Calculations on W at the (21-31) twin boundary in hcp Ru (one solute atom per 0.93 nm²) with r2SCAN (remark: only its sign was checked against measurements; the host has moments that may be an artifact) yield a Rice-Wang change in work of separation per solute atom, solute at its most stable site on either fracture surface (negative if embrittling) of -0.10 eV and a change in the Griffith work of interfacial separation due to the solute (most stable site on either fracture surface) of -0.02 J/m2.
With RPBE, we obtain for P solute atom at the [001] symmetric tilt Σ5 (310) grain boundary in face-centred cubic Cu (one solute atom per 0.81 nm²) (remark: only its sign in r2SCAN was checked against measurements) a Rice-Wang change in work of separation per solute atom, solute at its most stable site on either fracture surface (negative if embrittling) of -0.70 eV.
Calculations on Cl at the Rh/TaN coincidence phase boundary, (111) plane of Rh against the N-terminated (0001) plane of WC-type TaN (one solute atom per 1.00 nm², matched at 16:13 surface cells, rotated by 13.9°, TaN strained by 1.5% and 1.5%) with PBEsol (remark: the same calculation in r2SCAN missed its lab check; an idealized interface, with no sites tried inside the TaN; the fracture surfaces are metastable) yield a Rice-Wang strengthening energy per solute atom (positive = strengthening, negative = embrittling), solute remaining on the TaN surface of -4.54 eV.
Calculations on RhAl(110)/α-quartz SiO<sub>2</sub>(0001) CSL heterointerface (O-terminated SiO<sub>2</sub>) with interstitial H (one solute atom per 1.25 nm², matched at 10:6 surface cells, rotated by 0°, SiO2 strained by 0.9% and -1.1%) with PBEsol (remark: the same calculation in r2SCAN missed its lab check; an idealized interface, with no sites tried inside the SiO2; the partner has distorted; the conductor would break within itself first; the fracture surfaces are metastable; the bare oxygen-rich face may have a lower form) yield a Rice-Wang strengthening energy per solute atom (positive = strengthening, negative = embrittling), solute remaining on the RhAl surface of -0.11 eV.